DFT results

We ran r2SCAN+rVV10 on a surface Hf atom (bonded to 5 O, and to 2 Cl of the adsorbate; 0.8 Å below the adsorbate-free surface's top heavy atom) beside intact adsorbed TaCl5 on clean monoclinic HfO2(001) slab (coverage 0.95 per nm²) (remark: the surface is metastable, as it has a lower form; at best metastable, as a reacted form is lower) and found that its smallest bond length d(Hf–O) is 1.93 Å, its largest bond length d(Hf–O) is 2.42 Å, its minimum substrate–adsorbate bond length d(Hf–Cl) is 2.79 Å and its max. Hf-Cl bond length (substrate-adsorbate) is 2.85 Å.